Computed values

We ran HSE06 on Na2CuAsS4 (I-42m) and found that its volume per atom is 23.1 Å^3/atom. When Au5Ag (P4/mmm, no. 123) is calculated with MACE-MPA-0 (machine-learned potential) (remark: without LO-TO splitting), the ω_max(Γ) is 136 cm-1.